DFT results

According to transition-state theory on rev-vdW-DF2//r²SCAN+rVV10, the reaction O-H* + AlMe2(OiPr) → O-AlMe2* + iPrOH (AlMe2(OiPr) = isopropoxodimethylaluminium) at a full inhibitor layer of bis(dimethylamino)dimethylsilane (bound by SiMe2(NMe2)2 + H* → SiC4H12N* + C2H7N; 2.1 per nm²) on amorphous SiO₂ with 4.1 OH/nm² (surface cell area 1.45 nm², p = 10 Pa) (remark: not checked against measurements; from a constrained structure, not a true saddle; one patch of a glass that a learned potential made; the slab has a lower form; the top may be a constrained point on the way into the layer; with estimated vibrations) has a common logarithm of the net per-site reaction rate in s⁻¹ at 150 °C, competition from other reactions ignored of 1.9, a common logarithm of the net per-site reaction rate in s⁻¹ at 250 °C, competition from other reactions ignored of 0.9 and a common logarithm of the net per-site reaction rate in s⁻¹ at 350 °C, competition from other reactions ignored of 0.2. At the r²SCAN on HSE06 geometries level, interstitial iron in monoclinic HfO₂ in P2₁/c (charge +3, spin 3/2, about Ci symmetry, nucleus: Hf with 7 O at 2.04 to 2.29 Å, 3.8 Å from the atom with the most spin, mean of 2 alike) (remark: hardly checked against measurements for such a metal; the isotropic part lacks core polarization) shows a Hf-177 isotropic HFCC of 1.23 MHz and a ¹⁷⁷Hf anisotropic hyperfine parameter b (A∥ = a + 2b) of 0.18 MHz. According to rev-vdW-DF2//r²SCAN+rVV10, the reaction Si2H6(g) + H* → SiH3* + SiH4(g) (exchange with a surface group; the molecule's Si atom gives one of its own H atoms to the leaving group, and takes the surface's) at a surface Si atom on H-covered Si(001)-2×1, strained by +3.0% in its plane (2.51 nm² cell) (remark: not checked against measurements) has a pre-reaction adsorption energy, negative when bound of -0.39 eV, an E_rxn (separated products vs. separated reactants) of -0.32 eV, an energy of reaction from isolated reactants to adsorbed products, before any product desorbs of -0.56 eV and an E_des of the gaseous product of 0.24 eV. At the transition-state theory on optB88-vdW//r²SCAN+rVV10 level, the reaction N-H* + HfCp(OMe)3 → N-Hf(C5H5)(OMe)2* + MeOH (HfCp(OMe)3 = (cyclopentadienyl)trimethoxohafnium) at a full inhibitor layer of acetic acid (bound by AcOH + NH2* → C2H3O2* + NH3; 4.3 per nm²), less one molecule per cell, on amorphous Si₃N₄, surface groups: 4.3 NH₂/nm² + 4.3 NH/nm² (surface cell area 1.16 nm², p = 10 Pa) (remark: not checked against measurements; its edge-sharing tetrahedra may be unusually reactive; one patch of a glass that a learned potential made; the slab has a lower form; with estimated vibrations) shows an Ea(from adsorbed state, 250 °C) in the Arrhenius rate law of 0.97 eV, a common logarithm of the forward reaction rate coefficient (per second, from the adsorbed state) at 250 °C of -1.4, a log10(k_rev/s⁻¹) at 250 °C of 10.8 and a log10 of the reaction probability at 250 °C of -9.0. At the HSE06 on r²SCAN geometries level, an In atom (with a share of the trapped electrons; neighbours O at 2.09, 2.09 and 2.15 Å; nearest metal Ga at 2.62 Å; 3.93 Å from the defect) at interstitial H (charge -1; as a hydroxyl; nearest metals Ga at 2.2 Å, In at 2.5 Å, Zn at 2.6 Å, Ga at 2.7 Å and Ga at 2.8 Å) in amorphous InGaZnO₄ generated with a cooling rate of 3 K/ps (remark: such values missed their lab check, which had only other elements; a learned potential made the glass; it may ionize in a larger cell; metals trap two of the electrons, and in HSE06 such forms are almost never as stable as charge +1; includes a lasting rearrangement of the glass) shows a ¹¹⁵In quadrupole coupling C_Q (eQV_zz/h) of -329 MHz and a quadrupole asymmetry parameter η of 0.75. According to RPBE//rev-vdW-DF2, the dissociation step *CCHCO → *CHC + *CO on the (0001) facet of Ru (remark: not checked against measurements) has a ΔE_rxn (species adsorbed separately) of -0.80 eV. At the optB88-vdW//rev-vdW-DF2 level, the surface reaction SiHBr₃_ads → SiHBr₂_ads + Br_ads on single-crystal Mo(110) (remark: the same calculation in rev-vdW-DF2 missed its lab check; it probably has a faster way to split) shows a barrier height from the adsorbed reactant to the transition state of 0.00 eV and a saddle-point energy with respect to the gaseous reactant of -1.04 eV. According to ωB97M-V//PBE0-D3(BJ), the gas-phase reaction Se(NEtMe)2 → Se(NEtMe) + NEtMe (remark: not checked against measurements) has a bond dissociation energy at 298 K (as an enthalpy) of 173.3 kJ/mol, a Gibbs energy change on reaction at 298 K and 1 bar of 111 kJ/mol, a Gibbs energy change on reaction at 500 K and 1 bar of 68 kJ/mol and a Gibbs energy change on reaction at 700 K and 1 bar of 27 kJ/mol.